| Formula | Symmetry | Case | Method | Remark | Result |
|---|---|---|---|---|---|
| hydroxylated m-HfO₂(1̄11) slab carrying 2.3 terminal OH and 2.3 bridging OH groups per square nanometre | - | reaction O-H* + AlHMe2 → O-AlMe2* + H2 (first ligand exchange), lateral cell size 1.31 nm² | r²SCAN+rVV10 | - | change in the cell's outward dipole (after the step, with any gaseous product gone, from the surface before the step) -0.02 e Å |
| amorphous InGaZnO_x (In/Ga/Zn molar ratio 5/1/3) | - | O atom (bonded to 3 In and 1 Zn; 2.99 Å from the defect) at an O vacancy (charge +2; the missing O was bonded to 2 In and 2 Zn; nearest metals In at 2.1 Å, Zn at 2.4 Å, In at 2.5 Å, Zn at 2.7 Å and Zn at 2.9 Å) | r²SCAN | such values missed their lab check; a learned potential made the glass; includes a lasting rearrangement of the glass | quadrupole coupling C_Q of ¹⁷O -1.85 MHz; field-gradient asymmetry η 0.51 |
| uncovered (0001) face of cobalt | - | C atom (bonded to H, C and N; one of 2 alike) of intact adsorbed 1,3-dimethylimidazol-2-ylidene, surface coverage 1.19 nm⁻² | r²SCAN+rVV10 | - | bond length C-H 1.08 Å; bond length C-C 1.35 Å; bond length C-N 1.37 Å; height above the adsorbate-free surface's top heavy atom 4.5 Å |
| 4H-silicon carbide | - | carbon-carbon pair (Cᵢ–Cᵢ), total magnetic moment 0 μB for q = +2 and 1 μB for q = +1 | r²SCAN + one-dimensional multiphonon theory with HSE06 coupling | such values missed their lab check badly, and real capture can be far faster | direct multiphonon capture cross-section at 300 K (hole capture at charge +1) 1.5e-19 cm² |
| magnesium oxide | - | technetium-for-magnesium substitution (TcMg), charge +2, spin 3/2, about Oh symmetry, nucleus: Mg with 6 O at 2.05 to 2.15 Å, 3.04 Å from the atom with the most spin, mean of 12 alike | r²SCAN on HSE06 geometries | - | quadrupole coupling eQVzz/h of ²⁵Mg -2.17 MHz; net spin on the atom (in its Voronoi cell) 0.002 electrons |
| gallium phosphide | - | tungsten-for-gallium substitution (WGa), charge +1, spin 1, about Td symmetry, nucleus: P with 1 W at 2.36 Å and 3 Ga at 2.40 Å, 2.36 Å from the atom with the most spin, mean of 4 alike | HSE06 | the isotropic part lacks core polarization | isotropic ³¹P hyperfine coupling a -50.6 MHz; axial ³¹P hyperfine coupling b (A∥ = a + 2b) -4.14 MHz |
| isolated slab with 6 metal-atom layers built from bulk ferroelectric Pca21 Hf₀.₅Zr₀.₅O₂ in the (001) orientation | - | P along c, Hf/Zr alternating planes, 1×2, +P face capped with 2 OH⁻ and −P face with 2 H⁺, 2×Sm_Hf and 1×V_O per 53 Å² cell, dopants in the centre layers | r²SCAN+rVV10 | not checked against measurements; the doped film is only metastable | mean change on doping in the bond vectors of cation layer 1 (counted from the polarization's positive face) 0.04 Å; mean change on doping in the bond vectors of cation layer 2 (counted from the polarization's positive face) 0.05 Å; mean change on doping in the bond vectors of cation layer 3 (counted from the polarization's positive face) 0.19 Å; mean change on doping in the bond vectors of cation layer 4 (counted from the polarization's positive face) 0.39 Å; mean change on doping in the bond vectors of cation layer 5 (counted from the polarization's positive face) 0.51 Å; mean change on doping in the bond vectors of cation layer 6 (counted from the polarization's positive face) 0.48 Å |
| Si(100)-2×1 saturated with one OH and one H per dimer (OH groups aligned on one side of the row) | - | band of the N-C stretch of CH2 bonded to C and N (mixed with the N-C stretch of CH3 bonded to N; the higher in wavenumber of 2 such; 2 modes per cell) at the reacting site after the step O-H* + Hf(NEtMe)4 → O-Hf(NEtMe)3* + HNEtMe, A_cell = 1.2 nm² | rev-vdW-DF2 | the product may have lower forms | mean length of the stretching bonds 1.469 Å |
| elementary step CCHCHCHCC* + O* → CCCHCHCC* + OH* on Ir(100) | - | - | r²SCAN+rVV10//rev-vdW-DF2 | not checked against measurements | reaction energy (each species adsorbed separately) -0.50 eV |
| LaAlO₃ in the amorphous state | - | reaction La-O + HBr → La-Br + H-O of one molecule with one La-O bond, reacting bond 2.32 Å, picked for a low product, attacked La CN(O) = 6, leaving O CN(La) = 4, angles to the bond 108°/112°/126° | PBE0-D3(BJ) on r²SCAN+rVV10 geometries | a learned potential made the glass | calculated gap of the cell at Γ (before the molecule comes) 6.00 eV |
| zirconium carbide | Fm3̄m | under [110] uniaxial tensile stress | r²SCAN | past the first instability in r2SCAN | distance between the Zr-C neighbours that the load stretches most (at 30% tensile strain) 2.702 Å; distance between the Zr-C neighbours that the load stretches most (at 32.5% tensile strain) 2.732 Å; distance between the Zr-C neighbours that the load stretches most (at 35% tensile strain) 2.762 Å; distance between the Zr-C neighbours that the load stretches most (at 37.5% tensile strain) 2.787 Å |
| hafnium silicate | I4₁/amd | silicon-hydrogen pair (Si_{Hf}–Hᵢ), charge +2, spin 1/2, about C1 symmetry, nucleus: Si with 4 O at 1.58 to 1.67 Å, 1.67 Å from the atom with the most spin | HSE06 | the isotropic part lacks core polarization | principal ²⁹Si hyperfine value (smallest in size) 25.6 MHz; principal ²⁹Si hyperfine value (middle in size) 27.3 MHz; principal ²⁹Si hyperfine value (largest in size) 28.4 MHz |
| amorphous In-Ga oxide (In:Ga = 1:2) | - | Ga atom (bonded to 5 O; to 6 O without the defect; 2.31 Å from the defect) at an O vacancy (charge 0; the missing O was bonded to 3 Ga; nearest metals Ga at 1.6 Å, Ga at 1.7 Å, Ga at 2.3 Å, Ga at 2.9 Å and Ga at 3.1 Å) | r²SCAN | such values missed their lab check; a learned potential made the glass | quadrupole coupling C_Q of ⁷¹Ga -16.0 MHz; field-gradient asymmetry η 0.69 |
| H interstitial in amorphous In-Y-O (In:Y = 5:1) | - | Fermi energy at EC, chemical potential set by ½H₂ | HISS | a learned potential made the glass; not checked against measurements | standard deviation over sites of the formation energy (charge +1) 0.29 eV; standard deviation over sites of the formation energy (charge -1, counting only the hydride at -1) 0.41 eV |
| cubic zinc sulfide | - | vacancy-hydrogen pair (V_{S}–Hᵢ), charge +1, C2v symmetry, local vibrational mode: the highest of 3, an asymmetric Zn-H-Zn stretch | PBEsol at r²SCAN's lattice | rough, as the stretch pulls hard on its neighbours | harmonic wavenumber (64-site cell, one k-point) 1139 cm-1 |
| wurtzite ZnO with Sc on 8.33% of the cation sites and compensating vacancies on 4.17% of the cation sites | - | stress-free, one quasi-random Zn42Sc4O48 cell | HSE06 | not checked against measurements | static permittivity perpendicular to c (at fixed strain) 8.10; static permittivity along c (at fixed strain) 12.71 |